crystal  system  method  remark  result
disordered RuO2 layer on Ru(0001), with 3.8 OH per nm² (a model of ruthenium's native oxide)  reaction O-H* + Ru(chd)(CO)3 → O-Ru(CO)3(chd·H)* (Ru(chd)(CO)3 = tricarbonyl(1,3-cyclohexadiene)ruthenium), 1.57 nm² cell  rev-vdW-DF2//r²SCAN+rVV10  r2SCAN+rVV10 missed its lab check on barriers; its electronic state is in doubt; one patch of a glass that a learned potential made; other bonds change too  apparent barrier (transition state vs. separated reactants) 0.42 eV; largest barrier from any local minimum along the path 1.54 eV
bare (110) face of molybdenum  reaction InCp → In* + C5H5* (InCp = (cyclopentadienyl)indium) at a full inhibitor layer of (dimethylamino)trimethylsilane (bound by SiMe3(NMe2) → SiC5H14N* + ½ H2; 2.0 per nm²), 1.54 nm² cell  optB88-vdW//r²SCAN+rVV10  not checked against measurements; a higher saddle may lie on the way; from a constrained structure, not a true saddle; the inhibitors move aside, over an unknown barrier; the top may be a constrained point on the way into the layer  apparent barrier (transition state vs. separated reactants) 0.13 eV; change in transition-state energy due to the inhibitor (inhibited − uninhibited, most favorable site on each) 2.35 eV
bare TiN(100) surface  reaction [C3H7O]* + MoO2Cl2 → Cl* + [C3H7O]MoO2Cl at a full inhibitor layer of isopropanol (bound by iPrOH → C3H7O* + ½ H2; 5.0 per nm²), 1.78 nm² cell  optB88-vdW//r²SCAN+rVV10  not checked against measurements; from a constrained structure, not a true saddle; the products lie above the transition state; the top may be a constrained point on the way into the layer  apparent barrier (transition state vs. separated reactants) 0.15 eV
bare (110) face of tungsten  reaction Zr(NMe2)4 → Zr(NMe2)3* + NMe2* (Zr(NMe2)4 = tetrakis(dimethylamido)zirconium) at a full inhibitor layer of butanethiol (bound by BuSH → C4H9S* + ½ H2; 6.1 per nm²), 1.48 nm² cell  r²SCAN+rVV10  not checked against measurements; a surface atom is drawn up, over an unknown barrier; from a constrained structure, not a true saddle  apparent barrier (transition state vs. separated reactants) 8.02 eV; activation energy from the adsorbed state 8.49 eV; change in transition-state energy due to the inhibitor (inhibited − uninhibited, most favorable site on each) 11.73 eV